[r²SCAN] wurtzite BeO (P63mc), Cr migration by the interstitial mechanism, path: the lowest for long-range travel within one plane, charge +3 (remark: a rival form or path lies close; the supercell may bias an open shell's anisotropy; not checked against measurements): energy barrier to migration with the cell volume changed hydrostatically by -1.5% = 2.116 eV, energy barrier to migration with the cell volume changed hydrostatically by +1.5% = 2.142 eV, migration energy at -2% biaxial strain in the (001) plane = 2.053 eV, migration energy at +2% biaxial strain in the (001) plane = 2.151 eV, migration energy at -1% strain under uniaxial stress along [100], most favorable orientation = 2.095 eV, migration energy at +1% strain under uniaxial stress along [100], most favorable orientation = 2.100 eV
[r²SCAN] monoclinic ZrO2 (P21/c), Co migration by the interstitial mechanism, path: the lowest for long-range travel along one line, charge +2 (remark: a change of spin could lower the barrier; a rival form or path lies close; the supercell may bias an open shell's anisotropy; not checked against measurements): energy barrier to migration with the cell volume changed hydrostatically by -1.5% = 3.308 eV, energy barrier to migration with the cell volume changed hydrostatically by +1.5% = 3.126 eV, migration energy at -2% biaxial strain in the (001) plane = 3.400 eV, migration energy at +2% biaxial strain in the (001) plane = 3.023 eV, diffusion barrier under uniaxial [100] loading, strain -1% = 3.215 eV, diffusion barrier under uniaxial [100] loading, strain +1% = 3.240 eV
[r²SCAN] zinc-blende SiC, vacancy-mediated Te diffusion on the Si sublattice, path: the lowest for long-range travel, charge 0 (remark: depends on the cell's size; not checked against measurements): energy barrier to migration with the cell volume changed hydrostatically by -1.5% = 5.418 eV, energy barrier to migration with the cell volume changed hydrostatically by +1.5% = 4.921 eV, minimum hopping barrier among orientations at ε_biaxial = -2% in the (001) plane = 5.312 eV, minimum hopping barrier among orientations at ε_biaxial = +2% in the (001) plane = 4.497 eV, migration energy at -1% strain under uniaxial stress along [110], most favorable orientation = 5.234 eV, migration energy at +1% strain under uniaxial stress along [110], most favorable orientation = 5.109 eV
[r²SCAN] zinc-blende AlAs (No. 216), S interstitial migration, path: the lowest for long-range travel, charge 0 (remark: not checked against measurements): energy barrier to migration with the cell volume changed hydrostatically by -1.5% = 0.866 eV, energy barrier to migration with the cell volume changed hydrostatically by +1.5% = 0.824 eV, minimum hopping barrier among orientations at ε_biaxial = -2% in the (001) plane = 0.843 eV, minimum hopping barrier among orientations at ε_biaxial = +2% in the (001) plane = 0.830 eV, migration energy at -1% strain under uniaxial stress along [110], most favorable orientation = 0.847 eV, migration energy at +1% strain under uniaxial stress along [110], most favorable orientation = 0.865 eV
[r²SCAN] rutile GeO2, Br interstitial migration, path: the lowest for long-range travel along one line, charge +1 (remark: not checked against measurements): energy barrier to migration with the cell volume changed hydrostatically by -1.5% = 0.741 eV, energy barrier to migration with the cell volume changed hydrostatically by +1.5% = 0.758 eV, migration energy at -2% biaxial strain in the (001) plane = 0.783 eV, migration energy at -1% strain under uniaxial stress along [100], most favorable orientation = 0.827 eV, migration energy at +1% strain under uniaxial stress along [100], most favorable orientation = 0.804 eV
[r²SCAN] fluorite CaF2, Be interstitial migration, path: the lowest for long-range travel, charge +2 (remark: a rival form or path lies close; not checked against measurements): energy barrier to migration with the cell volume changed hydrostatically by -1.5% = 0.897 eV, energy barrier to migration with the cell volume changed hydrostatically by +1.5% = 0.896 eV, minimum hopping barrier among orientations at ε_biaxial = -2% in the (001) plane = 0.883 eV, minimum hopping barrier among orientations at ε_biaxial = +2% in the (001) plane = 0.851 eV, migration energy at -1% strain under uniaxial stress along [110], most favorable orientation = 0.876 eV, migration energy at +1% strain under uniaxial stress along [110], most favorable orientation = 0.879 eV
[r²SCAN] Si2N2O (Cmc21), S migration by the interstitial mechanism, path: the lowest for long-range travel along one line, charge 0 (remark: a rival form or path lies close; not checked against measurements): energy barrier to migration with the cell volume changed hydrostatically by -1.5% = 0.733 eV, energy barrier to migration with the cell volume changed hydrostatically by +1.5% = 0.464 eV, migration energy at -2% biaxial strain in the (001) plane = 1.026 eV, migration energy at +2% biaxial strain in the (001) plane = 0.114 eV, diffusion barrier under uniaxial [100] loading, strain -1% = 0.786 eV, diffusion barrier under uniaxial [100] loading, strain +1% = 0.423 eV
[r²SCAN] cubic BAs, Ta interstitial migration, path: the lowest for long-range travel, charge +1 (remark: a rival form or path lies close; not checked against measurements): energy barrier to migration with the cell volume changed hydrostatically by -1.5% = 3.113 eV, energy barrier to migration with the cell volume changed hydrostatically by +1.5% = 3.002 eV, minimum hopping barrier among orientations at ε_biaxial = -2% in the (001) plane = 2.757 eV, minimum hopping barrier among orientations at ε_biaxial = +2% in the (001) plane = 2.634 eV, migration energy at -1% strain under uniaxial stress along [110], most favorable orientation = 3.058 eV, migration energy at +1% strain under uniaxial stress along [110], most favorable orientation = 3.014 eV